At the r2SCAN+rVV10 level, the band of the bend of OH bonded to Si (mixed with the antisymmetric Si-N stretch of NH bonded to two Si; Si-O stretch of OH bonded to Si; the higher in wavenumber of 2 such; one mode per cell) at the reacting site after the step O-H* + HfCl4 → O-HfCl3* + HCl on β-Si3N4(0001) with 6.0 OH/nm² and 6.0 NH/nm² (1.5 nm² surface cell) (remark: such values missed their lab check in r2SCAN+rVV10; the product may have lower forms) shows a harmonic wavenumber of 970 cm-1.
At the RPBE ΔSCF on r2SCAN+rVV10 geometries level, a C atom (bonded to O and Co; one of 4 alike) of intact adsorbed dicobalt hexacarbonyl tert-butylacetylene on Ir(111)-(2×2) with 0.25 ML of O in fcc sites (surface coverage 0.98 nm⁻²) (remark: not checked against measurements; at best metastable, as a reacted form is lower; a charge-transfer final state, so the main line may lie higher) shows a core-level C 1s binding-energy shift (relative to C bonded to O and Co in gaseous CCTBA, a mean over 6 such atoms, after adding the adsorbate-free surface's work function) of -1.18 eV.
At the r2SCAN+rVV10 level, the reaction Al* + 3 HCl(g) + NMe3(g) → Al vacancy holding 3 H + AlCl3(NMe3)(g) at a top Al atom (originally bonded to 3 O) on clean α-Al2O3(0001) (1.37 nm² supercell) (remark: not checked against measurements) shows an overall reaction energy per atom removed of -3.34 eV.
At the HSE06 on r2SCAN+rVV10 geometries level, monoclinic ZrO2 of space group P21/c doped with La at a 6.25% cation-site fraction and F at a 3.12% anion-site fraction (fully relaxed Zr30La2O62F2 supercell, one special quasi-random structure) (remark: not checked against measurements) shows a highest filled level relative to the polar Pca21 phase's (aligned at the anions) of -0.02 eV and a lowest empty level relative to the polar Pca21 phase's (aligned at the anions) of -0.22 eV.
At the r2SCAN level, Nb (Im-3m, No. 229) (pure shear stress on the (110) plane in the [001] direction) (remark: the structure may change to another form before the highest stress) shows a true shear stress (at 21% shear strain) of 7.09 GPa, a true shear stress (at 24.5% shear strain) of 9.53 GPa, a true shear stress (at 28% shear strain) of 12.0 GPa and a true shear stress (at 31.5% shear strain) of 14.2 GPa.
At the r2SCAN+rVV10//rev-vdW-DF2 level, Rh(CH2CHCH2)(CO)2 adsorbed on Al/Rh-terminated RhAl(110) precovered with 4.0 Al(CH3) per nm² (1.01 nm² cell) (remark: the same calculation in rev-vdW-DF2 missed its lab check on clean surfaces; an adsorbed state may be short-lived) shows an adsorption energy (negative if bound) of -2.94 eV and a change in adsorption energy from the clean surface (positive if weaker) of 0.38 eV.
At the r2SCAN level, diffusion of the interstitial B along the (011) twin boundary in MnP-type NiSi (remark: not checked against measurements) shows a migration barrier (along [100]) of 1.03 eV, a migration barrier (along [01-1]) of 0.56 eV, a migration barrier in the easiest direction minus the bulk's of -0.39 eV and a migration barrier in the easiest direction minus the bulk's, plus the segregation energy of -0.89 eV.
At the HSE06 (partly with r2SCAN force constants) + T-matrix and Boltzmann transport level, a Sn atom occupying a C lattice site (SnC) in zincblende SiC (charge state +3, 3 unpaired electrons, free-carrier scattering neglected, defect concentration 1 × 10²⁰ cm⁻³) (remark: the same calculation in r2SCAN missed its lab check on dopants that give free carriers; the defect's scattering is probably a little low; leaves out scattering by the defect's spin or reorientation; from a small supercell, whose images affect the defect strongly) shows a mean phonon-defect scattering rate (2 THz) of 3.3 ns⁻¹, a mean phonon-defect scattering rate (3 THz) of 730 ns⁻¹, a mean phonon-defect scattering rate (4 THz) of 57 ns⁻¹, a mean phonon-defect scattering rate (6 THz) of 49 ns⁻¹, a mean phonon-defect scattering rate (8 THz) of 160 ns⁻¹ and a mean phonon-defect scattering rate (12 THz) of 150 ns⁻¹.
At the HISS level, a silicon dangling bond back-bonded to three silicon atoms near the interface of HfO2 with Si(001) (0.7 Å into the Si from interface 2, the lower (001) face of Si against HfO2, total charge 0, reaction: Si• + H2S → Si-SH + H) (remark: one path at one site in one model; a route with other bond changes is lower; the released atom ends up bonded, not free; not checked against measurements) shows a reverse barrier of 0.90 eV.
At the RPBE level, interfacial Ni at coincident Mo(110)/w-AlN(000-1) (N-terminated) (Γ = 1/0.84 atoms/nm², 6:5 interface supercell, twisted by 19.5°, AlN lattice strained 1.4% and -0.6%) (remark: the same calculation in r2SCAN missed its lab check; an idealized interface, with no sites tried inside the AlN; includes a transfer of charge that parted faces wouldn't have) shows a Rice-Wang change in the work of separation per solute atom (negative if embrittling) (solute on the AlN fracture surface) of -0.61 eV.
According to PBEsol, migration of the P interstitial in sinoite (Si2N2O) (path: the lowest for long-range travel along one line, charge +1) (remark: not checked against measurements) has a lowest principal value of the saddle's elastic dipole less the ground state's orientation average (positive if it expands the crystal) of -6.0 eV, a middle principal value of the saddle's elastic dipole less the ground state's orientation average (positive if it expands the crystal) of 0.7 eV and a highest principal value of the saddle's elastic dipole less the ground state's orientation average (positive if it expands the crystal) of 6.1 eV.
According to rev-vdW-DF2//r2SCAN+rVV10, the reaction O-H* + O-Ni(acac)* → (O)2Ni* + Hacac (later ligand exchange; following O-H* + Ni(acac)2 → O-Ni(acac)* + Hacac; the grafted Ni is bonded to one O, one OH and one Si of the surface) on amorphous SiO2 with an areal OH density of 4.1 groups/nm² (1.45 nm² supercell) (remark: not checked against measurements; a structure isn't fully relaxed; one patch of a glass that a learned potential made) has a reaction energy (to the separated products, at the best site found) of 2.57 eV.
According to r2SCAN+rVV10//rev-vdW-DF2, bond cleavage in N2H4* to yield NH2NH* and H* on Ru(10-15) with an acetylacetonate adlayer of 1.8 ligands nm⁻² (1.69 nm² cell, acac: acetylacetonate) (remark: the same calculation in rev-vdW-DF2 missed its lab check on clean surfaces' barriers; any barrier to entering the layer is left out) has an energy of the transition state relative to the gas-phase reactant of -1.88 eV.
According to RPBE//rev-vdW-DF2, CH3CHCHC(CH3)O on the (101) face of Al/Cu-terminated θ-CuAl2 (remark: the same calculation in rev-vdW-DF2 missed its lab check) has an adsorption energy (negative if bound) of -0.54 eV and a formation energy (against CH4(g), H2O(g) and H2(g)) of 5.42 eV.
According to rev-vdW-DF2, HCOOH* dissociation to HCOO* and H* on the Rh(211) surface with 1.7 preadsorbed EtCp ligands per nm² (supercell area of 1.78 nm²) has a O-H distance in the transition state (breaking bond) of 1.43 Å, a magnitude of the transition state's imaginary frequency (rigid slab) of 700 cm-1, a net Bader charge on the adsorbate in the transition state of -0.35 e and a zero-point correction to the forward barrier of -0.19 eV.
At the r2SCAN+rVV10 level, the reaction B-O + HBr → B-Br + H-O of one molecule with one B-O bond in borophosphosilicate glass with three B and two P to 14 Si (modelled as Si28B6P4O75) (at one 1.38 Å bond picked as typical, with the attacked B bonded to 3 O, and the leaving O to 1 B and 1 P at an angle of 142° to the bond, at the transition state) (remark: the glass is a bond-switching model; a higher saddle may lie on the way) shows an imaginary wavenumber with the rest of the glass held still of 181 cm-1, a distance from the attacked B to the leaving O of 1.56 Å, a distance from the attacked B to the molecule's Br of 2.50 Å, a distance from the molecule's Br to the transferred H of 1.96 Å and a distance from the leaving O to the transferred H of 1.06 Å.